DFT results

When rhombohedral Ti₂PSe₂ (R3̄m) is calculated with rev-vdW-DF2, the theoretical density is 5.01 g cm⁻³, the energy relative to the most stable decomposition products is 6 meV per atom and the electronic density of states at the Fermi level N(EF) is 0.43 per eV per atom.
When the (10-11) surface of Li8TaNb7O24 (R3) (another cut) is calculated with r²SCAN, the surface energy γ is 0.93 J/m^2.
When tetragonal thallium praseodymium telluride (TlPrTe₄) (P4/nbm) is calculated with r²SCAN, the energy cost of the most favourable interchange of two atoms of different species is 1.29 eV.
When trigonal Ge₂As₂Te₅ (P3̄m1) is calculated with r2SCAN+rVV10, the shear modulus is 29 GPa and the Young's modulus is 70 GPa.
We ran r²SCAN on cubic Zr₂RuRh intermetallic (Fm3̄m) and found that its shear modulus is 42 GPa and its Young's modulus is 116 GPa.
We ran r²SCAN on CsCl-type TiOs(110) and found that its r2SCAN E_ads(H₂O, molecular) is -0.80 eV.
We ran r²SCAN on the (131̄) surface plane of monoclinic gadolinium thulium gallium oxide (Gd₇TmGa₈O₂₄) (Cm) and found that its surface energy γ is 1.51 J/m^2.
We ran TDDFT on the F centre (PBE0, in an embedded cluster) on tetragonal cesium lithium selenide (CsLiSe) (P4/nmm) and found that its mean F-center absorption energy (TDDFT) is 2.18 eV, its TDDFT transition energy of the lowest F-center sub-band is 2.06 eV and its splitting of the F-center band components at the TD-DFT level is 0.17 eV.
We ran r²SCAN on monoclinic SrAlSiN₃ (P2₁) and found that its theoretical density is 4.18 g cm⁻³, its energy relative to the most stable decomposition products is 6 meV per atom and its cohesive energy (E_coh) is 5.54 eV atom⁻¹. Experiment gives SrAlSiN3 (orthorhombic, Cmc21) a density of 4.145 g/cm³ (calculated from X-ray cell).
We ran r²SCAN on a V_Pd⁰ center in orthorhombic LaMg₂Pd intermetallic (Cmcm) (in the palladium-rich limit) and found that its ΔEf is 2.26 eV.
When cubic CaAu₄Sn₁₂ intermetallic (Im3̄) is calculated with r²SCAN, the B0 is 69 GPa.
We ran r²SCAN on tetragonal Ti₂NiAl intermetallic (I4/mmm) and found that its B0 is 136 GPa.
When interstitial O in NdPdP (P63/mmc) is calculated with r²SCAN (remark: 4f moments left out), the binding energy of a single interstitial O atom is 3.04 eV, the ΔV_rel(O_i) is 7.5 Å³ and the change in total magnetization of the cell upon insertion of one O atom is 0.00 μB.
We ran r²SCAN on the (0001) surface of LiIr (P-6m2) (another cut) and found that its surface energy γ is 1.85 J/m^2.
We ran r²SCAN on rhombohedral thorium hafnium zirconium nitride (ThHfZr₂N₄) (R3m) and found that its theoretical density is 10.33 g cm⁻³, its energy relative to the most stable decomposition products is 46 meV per atom, its cohesive energy (E_coh) is 7.22 eV atom⁻¹ and its electronic density of states at the Fermi level N(EF) is 0.29 per eV per atom.
When cubic Ca₇Ce₈Re₈TlH₄₈ (F4̄3m) is calculated with r2SCAN+U, the theoretical density is 6.53 g cm⁻³.